Compound; Space group; Case; Theory; Remark; Result
CrPd2; P21/m, #11; +1.2% (001) biaxial strain; GGA-PBEsol; -; "density of states within about 0.4 eV of the Fermi level 1.125 states/eV per atom; largest spin moment on one atom 2.804 μB; energy relative to the unstrained cell 2.733 meV/atom; mean in-plane stress, positive in tension 2.498 GPa"
La2ScGaO6; C2/m; on the lattice of La2ScAlO6; evGW0@r2SCAN; -; calculated band gap 5.95 eV
copper thiochromite; I41/amd, #141; +2% biaxial (001) strain at constant perpendicular cell length; optB88-vdW; -; "density of states within about 0.4 eV of the Fermi level 0.429 states/eV per atom; spin polarisation near the Fermi level 78.71 %; largest spin moment on one atom 2.791 μB"
Al7P2As3Sb2; R3m, #160; -; PET-OMat-S (machine-learned potential); -; lowest optical phonon at the zone centre (negative if imaginary) 35.50 cm⁻¹
C16H4F6P2S2; P-1, #2; -; HSE06+D3; -; "density 1.887 g/cm³; mean distance to the nearest neighbour 1.337 Å; lattice constant a 3.924 Å; lattice constant b 6.175 Å; lattice constant c 16.13 Å; mean distance from the P site to its 2 nearest neighbours 1.738 Å"
Ta3Al2S6; R32, #155; -; AM05; -; density of states within about 0.4 eV of the Fermi level 0.253 states/eV per atom
Pb2NbTaO6; P4/mmm; at 12 GPa; WC; -; density of states within about 0.2 eV of the Fermi level 0.383 states/eV per atom
Cs2PbF6; Fm-3m; on the lattice of Cs2SnF6; G0W0+BSE; -; "binding energy of the lowest direct exciton 3.021 eV; energy of the lowest bright exciton 5.642 eV; refractive index at 589 nm with excitons 1.510"
2H-silver aluminium oxide; -; sheared by +6.75% between the [0001] and [11-20] axes; r²SCAN; doubtful: two programs disagree under PBEsol; hole mass (harmonic mean over directions) 4.095 m_e
VW3S4Te4; Pm, #6; -; r2SCAN+D3(BJ); -; density of states within about 0.4 eV of the Fermi level 0.304 states/eV per atom
C6H3I2NTe3; P-1, #2; -; rVV10; -; calculated band gap 0.00 eV
Ca2Fe2Pb2C; C2/m, #12; -; GGA-PBEsol; -; "density 7.419 g/cm³; mean distance to the nearest neighbour 2.246 Å; lattice constant a 11.26 Å; lattice constant b 4.160 Å; lattice constant c 7.396 Å; β of the conventional cell 127.0 °"